DFT results

At the r²SCAN+rVV10 level, EtOH adsorbed on 4H-SiC(0001), with one H on each top Si atom (coverage 1.02 × 10¹⁴ cm⁻², molecular state) shows a shortest adsorbate-surface H···H contact (non-bonded) of 2.05 angstrom.